First-principles data

Q: What does HSE06 on r2SCAN geometries give for an O atom (bonded to 1 In, 1 Ga and 1 Zn; to 1 In, 1 Ga and 2 Zn without the defect; 1.49 Å from the defect) at an O vacancy holding one H (charge +1; as H on metal; the missing O was bonded to 2 In and 1 Ga; nearest metals Ga at 1.9 Å, In at 2.4 Å, In at 2.9 Å, Zn at 3.3 Å and Zn at 4.0 Å) in amorphous InGaZnO4 of low density (4.75 g/cm³) (remark: such values missed their lab check; a learned potential made the glass)?
A: The ¹⁷O C_Q is 5.03 MHz.